{"formula": "rutile stannic oxide", "case": "Os dopant on a Sn site (Os_{Sn}), charge +3, spin 1/2, about D2h symmetry, nucleus: Sn with 6 O at 2.03 to 2.23 Å, 3.8 Å from the atom with the most spin, mean of 4 alike", "xc": "HSE06", "remark": "the isotropic part lacks core polarization", "isotropic ¹¹⁹Sn hyperfine coupling a [MHz]": -14.2, "axial ¹¹⁹Sn hyperfine coupling b (A∥ = a + 2b) [MHz]": -3.50}